Simulation summary

Within r2SCAN, orthorhombic TiCuZnGe (Pmmm) is found to have an electronic density of states near the Fermi level (within about 0.2 eV) of 0.344 states/eV per atom and a Fermi velocity averaged over the Fermi surface of 5.622 10⁵ m/s. Within PBEsol, tetragonal MoGaAs (P4/nmm) (keeping the TaGaAs lattice) is found to have an electronic density of states near the Fermi level (within about 0.2 eV) of 0.220 states/eV per atom. Within PBEsol, orthorhombic Mn2FeNi (Pmm2) (under an applied pressure of 4 GPa) is found to have an electronic density of states near the Fermi level (within about 0.2 eV) of 1.135 states/eV per atom and a Fermi velocity averaged over the Fermi surface of 2.229 10⁵ m/s. tetragonal Pt2Pd3 (I4/mmm) (+1.5% isotropic strain within the (110) plane) was studied in r2SCAN, where its electronic density of states near the Fermi level (within about 0.2 eV) equals 1.841 states/eV per atom, its total energy per atom referenced to zero strain equals 3.065 meV per atom and its direction-averaged in-plane stress σ_ip (positive for tension) equals 2.026 GPa.